DFT results

YHSe2 (space group P21/m), sheet, 1 layer; vdW-DF2; ionization potential (IP): 6.14 eV
LaH2Cl, neutral vacancy on the Cl sublattice in a sheet, 72 atoms per supercell; vdW-DF2 (remark: doubtful); ionization potential (IP): 4.58 eV